Computed values

[B3PW91] Zr2Pt2GePb (space group No. 160): computed smallest direct gap = 2.168 eV
[HSE06] ordered Sn0.4Ge0.6Se0.2Te0.8 (space group No. 160), biaxial ε∥ = -0.8%, (11-20) plane: computed smallest direct gap = 0.684 eV